RbMnTe2 [I-4m2] / r2SCAN / mass density: 4.62 g/cm³ / energy above the convex hull of competing phases: 140 meV per atom / atomization energy per atom: 2.88 eV atom⁻¹ / Fermi-level density of states: 0.38 per eV per atom
Pt₈Si₂B [C2/m] / r2SCAN / mass density: 16.23 g/cm³ / energy above the convex hull of competing phases: 60 meV per atom / atomization energy per atom: 6.01 eV atom⁻¹ / Fermi-level density of states: 0.33 per eV per atom
BiRu₂O₇ [I2₁2₁2₁] / r2SCAN / mass density: 6.58 g/cm³ / energy above the convex hull of competing phases: 94 meV per atom / atomization energy per atom: 4.46 eV atom⁻¹ / Fermi-level density of states: 0.17 per eV per atom
KAsO₃ (potassium metaarsenate) [P1̄] / r2SCAN / mass density: 3.06 g/cm³ / energy above the convex hull of competing phases: -20 meV per atom / atomization energy per atom: 4.12 eV atom⁻¹